DFT results

crystal & symmetry & system & functional & remark & isotropic ¹³C hyperfine coupling a [MHz] & axial ¹³C hyperfine coupling b (A∥ = a + 2b) [MHz] & net spin on the atom (in its Voronoi cell) [electrons] \\
\hline
cubic diamond (carbon) & - & native carbon interstitial complexed with a substitutional beryllium atom, charge -1, spin 1/2, about C1 symmetry, nucleus: C with 4 C at 1.44 to 1.57 Å, 2.26 Å from the atom with the most spin & PBEsol on HSE06 geometries & this charge is never the stable one & 66.0 & 4.88 & 0.039 \\
4H-SiC & P63mc & B on C's site next to Be on Si's site, 4H polytype, charge -2, spin 1/2, on the hexagonal site of Si and the quasi-cubic site of C, about Cs symmetry, nucleus: C with 4 Si at 1.87 to 1.91 Å, 3.07 Å from the atom with the most spin, mean of 2 alike & DD-PBE0 on HSE06 geometries & - & 15.3 & 3.99 & 0.037 \\